Simulation summary

| Compound | System | Functional | Remark | Difference in mean electrostatic potential at the atomic sites (layer 2 minus layer 1, counted from the bottom) [mV] | Difference in mean electrostatic potential at the atomic sites (layer 3 minus layer 2, counted from the bottom) [mV] | Difference in mean electrostatic potential at the atomic sites (layer 4 minus layer 3, counted from the bottom) [mV] |
|---|---|---|---|---|---|---|
| 4-layer stack of WSi2N4 in AbBcBbA BcCaCcB CaAbAaC BcCaCcB stacking | atomic planes listed from the bottom, A/B/C for anions and a/b/c for cations | HSE06 on r²SCAN+rVV10 geometries | not checked against measurements | 130.9 | 126.7 | -127.7 |